Simulation summary

Compound	Space group	Theory	Result
In3TiSe3S2	#147	the study of doping limits (r²SCAN+rVV10, against HSE06's band edges)	EF − EV at the p-type doping limit 0.60 eV; EC − EF at the n-type doping limit -2.36 eV
Cu2GeO3	Cc	DFT (r2SCAN)	modulus of rigidity (G) 24 GPa; E-modulus 65 GPa